DFT results

[RPBE//rev-vdW-DF2] CH2CCH/Pt(111) (remark: the same calculation in rev-vdW-DF2 missed its lab check): formation energy w.r.t. CH4(g) + H2(g) = 3.96 eV
[DFT (r2SCAN)] arsenic at the Σ3 (111)[1-10] symmetric tilt grain boundary in fcc copper, one solute atom per 0.66 nm² (remark: only its sign was checked against measurements): Rice-Wang embrittlement energy per solute atom, signed negative for embrittlers and positive for cohesion enhancers, solute at its lowest-energy site on either fracture surface = -1.31 eV, segregation-induced change in ideal work of fracture per unit area, solute at its most stable site on either fracture surface = -0.32 J/m2
[HSE06 ΔSCF on r2SCAN geometries] monoclinic hafnium oxide (#14), S–Y complex (S_O–Y_Hf), charge -1, on the O site with 3 Hf at 2.04 to 2.14 Å, atom: Hf with 6 O at 2.05 to 2.28 Å and 1 S at 2.38 Å, 2.4 Å from the defect (remark: such values missed their lab check, which had only other elements; the frozen core may make Hf's shifts 10 to 20% too large): Hf 4f BE shift vs. pristine crystal = -0.48 eV
[hybrid DFT (HSE06)] V_N near the Si3N4/Al0.25Ga0.75N interface on the polar faces of Al0.25Ga0.75N, 1.5 Å into the amorphous Si3N4 from interface 1, the metal face, (0001), of Al0.25Ga0.75N against Si3N4, total charge +1, reaction: the N vacancy + H2 → 2 H on its cations (remark: one path at one site in one model; the bonds that change differ from those named; not checked against measurements): ΔE‡ (forward) = 0.67 eV, reverse activation energy = 1.01 eV, EFS − EIS = -0.35 eV
[r2SCAN+rVV10] a shorted capacitor of tetragonal (P4mm) PbZr0.5Ti0.5O3 (001) between Al(001) electrodes, 16 cation planes thick, ending in (Zr,Ti)O2 below and PbO above, ordered alloy, fcc Al strained to fit the film, abrupt single-domain model, polarized toward the top interface, at the interface that the polarization points away from (remark: not checked against measurements; an electrode reconstructed): 2D density of O(film)···Al(electrode) close contacts = 12.6 per nm², minimum distance between O in the film and Al in the electrode = 1.85 angstrom, average O(film)–Al(electrode) contact distance = 1.85 angstrom, 2D density of Zr(film)···Al(electrode) close contacts = 12.6 per nm², minimum distance between Zr in the film and Al in the electrode = 2.98 angstrom, average Zr(film)–Al(electrode) contact distance = 3.07 angstrom
[r2SCAN+rVV10] adsorbed Pt4 cluster on the basal plane of monolayer 1T-PtSe2, lowest form found, unreacted with the surface (remark: this method missed its lab check; rests on an intact structure that is metastable against reacting with the surface): −E_form per atom of the adsorbed cluster, relative to isolated adatoms (positive = stable) = 0.97 eV, energy to remove one atom from the cluster as an isolated adatom = 1.87 eV, energy per atom relative to the bulk metal = 2.02 eV, energy released per atom on forming the adsorbed cluster from free gas-phase atoms (positive if exothermic) = 4.09 eV, fragmentation energy, N → 2 + 2 atoms, both fragments adsorbed = 2.41 eV
[r2SCAN+rVV10] α-cristobalite SiO2(101) with 4.9 single silanols per nm², loss peak (mostly the O-H stretch of hydrogen-bonded OH bonded to Si; the lower in wavenumber of 2 such) in the infrared difference spectrum (after less before, reacting groups only, field normal to the surface, 20 cm-1 line width) of the step In-O-H* + HfCl4 → In-O-HfCl3* + HCl (earlier: InMe3 binds at O-H and loses Me as CH4, then H2O replaces the grafted group's Me with OH, releasing CH4 (twice)), 1.6 nm² cell (remark: such values missed their lab check in r2SCAN+rVV10; the product may have lower forms): ω_harm = 3330 cm⁻¹
[HISS] Si_Ga defect near the interface of Si3N4 with the polar faces of GaN, 0.8 Å into the GaN from interface 1, the Ga face, (0001), of GaN against Si3N4 (remark: one site in one model; one charge is only metastable; the same calculation in HSE06 missed its lab check): trap energy ET − EV for the +1/0 transition, with respect to the GaN valence band = 4.12 eV, trap energy ET − EV for the 0/-1 transition, with respect to the GaN valence band = 4.35 eV
[DFT (r2SCAN)] amorphous In-Ga-O with In:Ga = 1:2, O atom (bonded to 3 Ga; 3.39 Å from the defect) at interstitial H (charge +1; as a hydroxyl; nearest metals Ga at 2.4 Å, Ga at 2.5 Å, In at 3.0 Å, Ga at 3.2 Å and Ga at 3.3 Å) (remark: not checked against measurements; a learned potential made the glass; includes a lasting rearrangement of the glass; without the cell's charged background, about 0.2 eV higher per unit of positive charge; with the core hole its sign may differ): initial-state ΔBE(O 1s) vs. the O mean in the defect-free film = 0.23 eV, initial-state ΔBE(O 1s) vs. the same atom without the defect = 0.02 eV
[DFT (r2SCAN)] interstitial H in amorphous In-W oxide (In:W = 14:1), charge -1, as a hydroxyl whose O is bonded to In at 2.08 Å, In at 2.12 Å, with the next O 1.66 Å from H (remark: a learned potential made the glass; this method's wavenumbers just missed their lab check): harmonic O-H stretching frequency = 3295 cm⁻¹, O-H bond length = 0.982 angstrom, Bader net charge on hydrogen = 0.58 e
[DFT (r2SCAN)] InP (F-43m), under a constant hydrostatic pressure of 4 GPa, in tension along [100], other stresses relaxed, stress and strain counted from the hydrostatic state (remark: past the first instability in r2SCAN): ε_trans (⊥ load, ⊥ [010]) at ε_axial = +25% = -6.9 %
[r2SCAN-D4/SMD//B3LYP-D4 with no outer waters] aqueous conversion of [Mn(C10H12N2O8)(H2O)]²⁻ (pentagonal bipyramidal, sextet, ligand bound by 2 amine N and 4 carboxyl O) to [Mn(C10H12N2O8)]²⁻ (octahedral, sextet, ligand bound by 2 amine N and 4 carboxyl O), balanced by liquid water; ligand, in any protonation state: ethylenediaminetetraacetate (remark: not checked against measurements): Gibbs energy change under standard-state conditions at 25 °C = -1.2 kJ mol⁻¹
[r2SCAN ΔSCF] W(110)/a-Al2O3/W(110) MIM structure with 6.2 added oxygen atoms per nm², W atom (bonded to 2 O at 2.06 to 2.14 Å, 1 N at 2.13 Å and 6 W at 2.69 to 3.24 Å; bonded to the added N; in the electrode's outer plane) at N on O's site (1.2 Å outside the electrode's outer plane) in a stack (remark: atoms' shifts narrowly missed their lab check; one small model of the interface; the stack has a lower, rebuilt form): W 4f chemical shift relative to the same atom in the absence of the defect = -0.09 eV
[ωB97M-V//ωB97X-D3(BJ)] gas-phase reaction Al(CH3CH(CH3)O)(CH3)2 + CF3 → Al(CH3CH(CH2)O)(CH3)2 + CHF3, an abstraction: ratio of the Eckart tunneling-corrected to the uncorrected rate constant for the highest TS at 100 °C = 5.9, ratio of the Eckart tunneling-corrected to the uncorrected rate constant for the highest TS at 200 °C = 3.1, ratio of the Eckart tunneling-corrected to the uncorrected rate constant for the highest TS at 300 °C = 2.2, ratio of the Eckart tunneling-corrected to the uncorrected rate constant for the highest TS at 400 °C = 1.8
[harmonic transition-state theory on RPBE//rev-vdW-DF2] surface step Ir(acac)3* → Ir(CH3C(O)CC(CH3)O)(acac)2* + H* on a slab of Ir(211) carrying 2.2 preadsorbed Si atoms per nm², 1.82 nm² cell, acac: acetylacetonate (remark: the barrier may be far too high, as the path may not begin at the reactant's lowest pose; may be too fast, as any rise to the separated fragments isn't counted): log₁₀ of the surface reaction probability per collision from the gas phase at 300 °C = -20.0
[rev-vdW-DF2//r2SCAN+rVV10] initially bare Ru(10-10), after adsorbing 26.2 F per nm², 0.92 nm² cell (remark: a rebuilt layer, which a real surface needn't reach; its electronic state is in doubt; r2SCAN+rVV10 missed its lab check on level shifts; r2SCAN+rVV10's magnetism here may be an artefact): work function (WF) = 7.21 eV, change in work function from the unmodified surface = 2.20 eV
[DD-r2SCAN] InGaZnO4 (P2/m), Al on Ga's site next to a vacancy of Ga, with its cations ordered, net spin 1 μB at charge -2 and 0 μB at charge -3, in a metastable form at charge -3 (remark: the carrier changes its orbital on the way; such barriers missed their lab check, and real ones can be far lower): classical barrier to electron trapping by the defect in charge state -2, from configuration-coordinate curves = 0.01 eV, Marcus activation energy for electron capture by the defect in charge state -2 = 0.02 eV, non-radiative hole-capture barrier by Marcus theory, starting from charge state -3 = 0.22 eV
[optB88-vdW//rev-vdW-DF2] SiCl3F/NiSi(010) (Ni/Si-terminated, axis convention b < a < c) (remark: the same calculation in rev-vdW-DF2 missed its lab check on binding energies): harmonic Gibbs free energy of adsorption at 10 Pa and 200 °C = 0.72 eV, harmonic Gibbs free energy of adsorption at 10 Pa and 300 °C = 0.96 eV, harmonic Gibbs free energy of adsorption at 10 Pa and 400 °C = 1.19 eV
[rev-vdW-DF2] *CH3CH(CH2)NCCH3 → *CH3C(CH2)NCCH3 + *H on the Co/Si-terminated CoSi2(110) facet (remark: this method missed its lab check): energy barrier for the surface reaction from the adsorbed initial state = 0.91 eV
[r2SCAN with half a core hole] a-InGaZnO (In:Ga:Zn = 5:1:6), O atom (neighbours Ga at 1.81 Å (which has 4 O), Zn at 1.89 Å (4 O), Zn at 1.94 Å (4 O)), defect-free, quenched sample 6, 1 eV broadening, energy scale calibrated to ZnO's measured peak (remark: not checked against measurements; a learned potential made the glass): O K-edge absorption cross section at the 1st of 3 peaks = 0.89 Mb, O K-edge absorption cross section at the 2nd of 3 peaks = 1.32 Mb, absolute height of the 3rd of 3 oxygen K-edge absorption peaks = 0.48 Mb
[DFT (r2SCAN)] amorphous In-Ga-O with In:Ga = 1:5, O atom (bonded to 3 Ga; 3.83 Å from the defect) at an O vacancy holding two H (charge +2; as one H on metal and a hydroxyl; the missing O was bonded to 3 Ga; nearest metals Ga at 1.9 Å, Ga at 2.2 Å, Ga at 2.3 Å, In at 3.5 Å and Ga at 3.7 Å) (remark: not checked against measurements; a learned potential made the glass; without the cell's charged background, about 0.2 eV higher per unit of positive charge; with the core hole its sign may differ): initial-state ΔBE(O 1s) vs. the O mean in the defect-free film = 0.38 eV, initial-state ΔBE(O 1s) vs. the same atom without the defect = 0.06 eV
[r2SCAN molecular dynamics] H-terminated Si(111) with an additional 5.2 H per nm², recoil ejection of H from the surface, kick along the outward normal to the H atom, which has 1 H-Si bond to the surface and is outermost, 1.15 nm² cell at 0 K, one trajectory after a recoil of 4.29 eV: ΔE_pot at 1.92 fs = 0.54 eV, ΔE_pot at 4.08 fs = 1.70 eV, ΔE_pot at 6.82 fs = 2.79 eV, ΔE_pot at 11.21 fs = 3.40 eV, ΔE_pot at 20.06 fs = 3.83 eV
[DFT (r2SCAN)] cubic yttrium oxide, Zr–O complex (Zr_Y–O_i), charge -1, C1 symmetry, atom: the defect's O, with 1 Zr, 3 Y and 6 O as neighbours: largest principal self-force constant with all other atoms frozen = 17.9 eV/Å², on-site IFC (intermediate axis, other atoms fixed) = 14.6 eV/Å², minimum principal value of the onsite force-constant tensor Φii (all other atoms clamped) = 10.3 eV/Å²
[HSE06-D3(BJ)//r2SCAN+rVV10] NiF2(110), reaction Ni* + F* + HBr(g) → NiBr* + HF(g) at a top Ni atom (originally bonded to 5 F), 1.20 nm² cell (remark: not checked against measurements; a state may be metastable): ligand-uptake reaction energy = -0.03 eV
[DD-PBE0] interstitial H in amorphous In-Sn-O with an In/Sn atomic ratio of 5/1, mean over sites (remark: a learned potential made the glass; not checked against measurements): (+1/-1) CTL below the CBM (hydridic H only at charge -1) = -1.23 eV
[r2SCAN with HSE06 band edges] zinc blende cadmium sulfide (#216), Au interstitial, in the growth that favours it most, with chemical potentials relative to the elements of 0 eV for Au (remark: a lower state may be missing; not checked against measurements): formation energy at the VBM for charge state +1 = -0.02 eV, ΔHf (EF = E_VBM + Eg/2) = 1.03 eV
[r2SCAN on r2SCAN+rVV10 geometries] amorphous Al2O3 with 7.2 F atoms/nm², surface F atom (bonded to Al, and to Al of the adsorbate; 0.3 Å above the adsorbate-free surface's top heavy atom) beside intact adsorbed AlMe2(OiPr), coverage 0.90 per nm² (remark: one small patch, and a learned potential made the glass; the surface is metastable, as it has a lower form; a bond of the surface opens): Bader charge on F in the ground state = -0.89 e, F Bader charge (core-hole state, incl. hole charge) = -0.06 e
[PBEsol + non-self-consistent spin-orbit coupling on rescaled r2SCAN geometries] Ta2N (P-3m1), free-standing 0.7 nm thick (01-11) film, 9 atomic layers, both faces Ta-terminated and cut 0.18 Å above the next N layer, 300 K, current along [11-2-3] (remark: not checked against measurements): G_ball/W (ΔEF = -0.2 eV) = 4.00 G₀/nm, G_ball/W (ΔEF = -0.1 eV) = 3.75 G₀/nm, G_ball/W (ΔEF = +0.1 eV) = 4.29 G₀/nm, G_ball/W (ΔEF = +0.2 eV) = 4.27 G₀/nm
[r2SCAN ΔSCF] sandwich of non-crystalline Al2O3 between TaN(001) slabs (oxygen content raised by 4.8 atoms per nm²), O atom (bonded to 2 Al at 1.72 to 1.74 Å and 1 La at 2.36 Å; bonded to the added La; 2.8 Å into the amorphous Al2O3 from the electrode's outer plane) at La on Ta's site (0.8 Å outside the electrode's outer plane) in a stack (remark: atoms' shifts narrowly missed their lab check; one small model of the interface; the stack has a lower, rebuilt form; includes a wider rearrangement of the stack; atoms move off their sites): O 1s chemical shift relative to the same atom in the absence of the defect = -0.45 eV
[rev-vdW-DF2] atomic hydrogen adsorbed on the Si-terminated (10-12) surface of TaSi2 with 7.9 preadsorbed bromine atoms per nm², 1.53 nm² cell (remark: this method missed its lab check on clean surfaces; the surface itself rearranges; the layer has a lower arrangement that the search missed; may include a further rebuilding of the surface): formation energy E_f with respect to gaseous H2 = -0.23 eV, change in E_ads with respect to the pristine surface (positive = less strongly bound) = 0.13 eV
[RPBE] one adsorbed Ni atom on an Zn(0001) substrate (remark: the same calculation in r2SCAN+rVV10 missed its lab check on barriers; the adatom is partly embedded, or the surface buckles under it): lowest hopping diffusion barrier = 0.107 eV, adatom–surface atom exchange barrier, Eex = 0.498 eV
[HSE06 on r2SCAN geometries] amorphous Ga-Zn-O with Ga:Zn = 1:5, Zn atom (bonded to 3 O and 1 H; to 4 O without the defect; 1.90 Å from the defect) at an O vacancy holding one H (charge +1; as H on metal; the missing O was bonded to 1 Ga and 3 Zn; nearest metals Zn at 1.7 Å, Zn at 2.1 Å, Zn at 2.2 Å, Ga at 3.0 Å and Zn at 3.4 Å) (remark: such values missed their lab check; a learned potential made the glass): ⁶⁷Zn NMR quadrupolar coupling parameter C_Q = 33.8 MHz